DFT results

With r2SCAN+rVV10, we obtain for a Pca2_1 HfO<sub>2</sub> (100) slab in vacuum (6 cation layers) (P ∥ c, 1 × (O → 2 Cl) per face, 25 Å² cell) (remark: not checked against measurements) an eff. coordination no., cation layer 1 from the surface, avg. of both faces of 5.5, an eff. coordination no., cation layer 2 from the surface, avg. of both faces of 6.8 and an eff. coordination no., cation layer 3 from the surface, avg. of both faces of 6.8.